According to r2SCAN, substitutional Sr on the Mg site in orthorhombic MgW₂O₆ (No. 31) (sublattice concentration 1/4) has an energy of substitution of -1.36 eV.